Computed values

Crystal, Symmetry, Case, Functional, Result
InGa3P2As2, R3m, at 8 GPa, DFT (r2SCAN), elastic constant C33 203.0 GPa; elastic constant C44 37.94 GPa; Poisson's ratio (Hill average) 0.314; longitudinal speed of sound in a polycrystal 5.623 km/s; transverse speed of sound in a polycrystal 2.931 km/s; elastic Debye temperature 354.5 K
Co2PtNi3, P3m1, -2.4% biaxial strain in the (0001) plane, DFT-PBEsol, strain normal to the (0001) plane 1.550 %
YAl2CNO, R-3m, on the lattice of ScAl2CNO, DFT (r2SCAN), mean distance to the nearest neighbour 1.943 Å; mean distance from the Y site to its 6 nearest neighbours 2.315 Å
Zr3Se5Te, R3, -1.5% biaxial strain in the (0001) plane, HSE06+D3(BJ), calculated smallest direct gap 1.452 eV